{"compound": "RuHfSr2O6", "space_group": "P4/mmm", "system": "(100) plane strained biaxially by -1.6%", "method": "PBE", "remark": "doubtful", "near-Fermi-level density of states (DOS, window half-width ≈ 0.2 eV) [states/eV per atom]": 0.269, "near-EF spin polarization [%]": -41.38, "largest atomic spin magnetic moment [Bohr magnetons]": 1.351, "energy difference ΔE with respect to the unstrained lattice [meV atom⁻¹]": 7.262}
{"compound": "NiRuSi4", "space_group": "R-3m", "system": "P = 6 GPa", "method": "SCAN", "near-Fermi-level density of states (DOS, window half-width ≈ 0.2 eV) [states/eV per atom]": 0.309}
{"compound": "PbSrP", "space_group": "P-6m2", "system": "P = 6 GPa", "method": "PBEsol+D3(BJ)", "near-Fermi-level density of states (DOS, window half-width ≈ 0.2 eV) [states/eV per atom]": 0.389, "mean carrier speed at the Fermi energy [10⁵ m/s]": 6.262}
{"compound": "WReS2Se2", "system": "sheet", "method": "PBE", "near-Fermi-level density of states (DOS, window half-width ≈ 0.2 eV) [states/eV per atom]": 0.487}
{"compound": "VSe2", "system": "free-standing 2D crystal", "method": "rev-vdW-DF2", "near-Fermi-level density of states (DOS, window half-width ≈ 0.2 eV) [states/eV per atom]": 0.689, "near-EF spin polarization [%]": -13.72, "largest atomic spin magnetic moment [Bohr magnetons]": 0.337}
{"compound": "Fe2NF", "space_group": "R3m", "method": "PBEsol", "near-Fermi-level density of states (DOS, window half-width ≈ 0.2 eV) [states/eV per atom]": 0.662, "mean carrier speed at the Fermi energy [10⁵ m/s]": 1.759, "near-EF spin polarization [%]": -59.33, "largest atomic spin magnetic moment [Bohr magnetons]": 2.914}
{"compound": "Sn2Mn3Ta3", "space_group": "P-6m2", "method": "revTPSS", "near-Fermi-level density of states (DOS, window half-width ≈ 0.2 eV) [states/eV per atom]": 0.898, "near-EF spin polarization [%]": -13.42, "largest atomic spin magnetic moment [Bohr magnetons]": 1.979}
{"compound": "SnCdS3", "system": "free-standing 2D crystal, biaxially strained in plane by -0.75%", "method": "PBEsol", "near-Fermi-level density of states (DOS, window half-width ≈ 0.2 eV) [states/eV per atom]": 0.321}
{"compound": "W3GeSi5", "space_group": "Cm", "method": "PBEsol", "remark": "doubtful", "near-Fermi-level density of states (DOS, window half-width ≈ 0.2 eV) [states/eV per atom]": 0.102}
{"compound": "tetragonal CrB", "system": "uniaxial strain ∥ [100]: -1.5%, transverse dimensions constant", "method": "PBE", "near-Fermi-level density of states (DOS, window half-width ≈ 0.2 eV) [states/eV per atom]": 0.500}
{"compound": "shandite-type In2Co3S2", "method": "PBEsol", "near-Fermi-level density of states (DOS, window half-width ≈ 0.2 eV) [states/eV per atom]": 0.713}
{"compound": "FeCa2O3Cl", "system": "free-standing 2D crystal, biaxially strained in plane by -1%", "method": "r2SCAN", "near-Fermi-level density of states (DOS, window half-width ≈ 0.2 eV) [states/eV per atom]": 0.131, "near-EF spin polarization [%]": -49.90, "largest atomic spin magnetic moment [Bohr magnetons]": 3.887}
{"compound": "NbTiN2", "space_group": "P4/mmm", "system": "uniaxial strain ∥ [110]: -0.5%", "method": "rev-vdW-DF2", "near-Fermi-level density of states (DOS, window half-width ≈ 0.2 eV) [states/eV per atom]": 0.458, "mean carrier speed at the Fermi energy [10⁵ m/s]": 7.934, "energy difference ΔE with respect to the unstrained lattice [meV atom⁻¹]": 0.540, "uniaxial tensile stress (negative in compression) [GPa]": -3.210}
{"compound": "MoWGeSi3", "space_group": "Amm2", "system": "uniaxial strain ∥ [001]: -1.5%", "method": "PBE", "remark": "doubtful", "near-Fermi-level density of states (DOS, window half-width ≈ 0.2 eV) [states/eV per atom]": 0.097}
{"compound": "ThGe2", "space_group": "I4_1/amd", "method": "revTPSS", "near-Fermi-level density of states (DOS, window half-width ≈ 0.2 eV) [states/eV per atom]": 0.553}
{"compound": "Cu2Sb", "space_group": "P4/nmm", "method": "AM05", "near-Fermi-level density of states (DOS, window half-width ≈ 0.2 eV) [states/eV per atom]": 0.283}